substrate-free Hf0.5Zr0.5O2 film with a thickness of 3 cation layers, cut parallel to the (111) plane of the polar Pca21 crystal, polar axis c, Hf and Zr in alternate planes, with 4 × (O replaced by 2 F) on each face per 45 Å² cell by r2SCAN+rVV10 (remark: not checked against measurements; includes the effect of the field from its faces' net charge; it may have no barrier to the lower form; only metastable) → excess energy per surface area (mean of both faces, relative to the crystal and free HF and H2O at 0 K) -0.915 J/m², energy relative to the bulk monoclinic (P21/c) phase and free HF and H2O at 0 K -393.6 meV per cation, energy above the lowest structure found for this film 81 meV per cation